Task: estimate the r2SCAN result for Cr<sub>6</sub>GaSi (space group No. 200).
Answer: per-atom electron population of the occupied Si(3p) states 3.0 and E<sub>F</sub>-referenced center of mass of the occupied Si 3p partial DOS -4.26 eV